HSE06 predicts that a neutral Ga-on-In antisite (Ga_In) in InGa2Te4 (I-4, tetragonal) (35-atom simulation cell) has a density of electronic states g(E) within roughly 0.4 eV on either side of the Fermi level of 0.445 states/eV per atom.

PBEsol gives Zr6BiSb (Pm-3, cubic) a density of electronic states g(E) within roughly 0.4 eV on either side of the Fermi level of 1.318 states/eV per atom.

HISS gives a neutral H interstitial in NiSn2 (Fm-3m) (24-atom cell) a density of electronic states g(E) within roughly 0.4 eV on either side of the Fermi level of 0.264 states/eV per atom.

r2SCAN gives Ta2RuFe3 (P6_3/mmc, hexagonal) a density of electronic states g(E) within roughly 0.4 eV on either side of the Fermi level of 0.975 states/eV per atom, a spin polarization near the Fermi level of 4.12 % and a largest local magnetic moment (spin contribution) of 2.530 μB.

HSE06 predicts that a neutral Ge-on-Sc antisite (Ge_Sc) in La3Sc2Ge3 (P6_3/mcm, hexagonal) (32-atom simulation cell) has a density of electronic states g(E) within roughly 0.4 eV on either side of the Fermi level of 0.628 states/eV per atom.

PBEsol gives In substituting for Mg (14-fold site) in Ca2Mg3Y (P4/mmm) (1 in 12) a density of electronic states g(E) within roughly 0.4 eV on either side of the Fermi level of 0.868 states/eV per atom.

r2SCAN+D3(BJ) gives ZrSi2-type HfSi2 a density of electronic states g(E) within roughly 0.4 eV on either side of the Fermi level of 0.252 states/eV per atom.

OFR2 gives a neutral Kr interstitial defect (Kr_i) in Ir2Al3 (P-3m1, trigonal) (45-atom simulation cell) a density of electronic states g(E) within roughly 0.4 eV on either side of the Fermi level of 0.377 states/eV per atom.

r2SCAN gives As substituting for Se (site 2 of 4) in FeSb2Se4 (P-1) (1 in 16) (remark: not the ground state) a density of electronic states g(E) within roughly 0.4 eV on either side of the Fermi level of 0.243 states/eV per atom, a spin polarization near the Fermi level of -34.34 %, a total spin moment per cell of 16.83 μB and a largest local magnetic moment (spin contribution) of 3.653 μB.

PBEsol predicts that Sn substituting for Pb in PbRu2TiO6 (R3) (1 in 4) has a density of electronic states g(E) within roughly 0.4 eV on either side of the Fermi level of 0.572 states/eV per atom, a spin polarization near the Fermi level of -27.12 %, a total spin moment per cell of 5.588 μB and a largest local magnetic moment (spin contribution) of 0.585 μB.

PBEsol predicts that a Ni atom occupying a Co lattice site (Ni_Co) (site 2 of 2) in NbWIr3Co3 (Amm2, orthorhombic) (1 in every 12 substituted) has a density of electronic states g(E) within roughly 0.4 eV on either side of the Fermi level of 0.726 states/eV per atom, a spin polarization near the Fermi level of -0.22 %, a total spin moment per cell of 0.774 μB and a largest local magnetic moment (spin contribution) of 0.155 μB.

LDA predicts that N substituting for S (2-fold site) in InAlS2 (C2/m) (1 in 16) has a density of electronic states g(E) within roughly 0.4 eV on either side of the Fermi level of 0.103 states/eV per atom.